crystal & symmetry & method & average volume per atom [Å^3/atom] \\
\hline
potassium sodium sulfide KNaS & #129 & r2SCAN meta-GGA & 25.8 \\
intermetallic Fe₅Pb & #164 & HSE06 hybrid DFT & 14.5 \\